Simulation summary

monoclinic MgTl2SiTe2Se2 in C2, No. 5 by DFT (LDA) -> alloy formation enthalpy from the I-42m parent compounds MgTl2SiTe4 and MgTl2SiSe4 6.560 meV atom⁻¹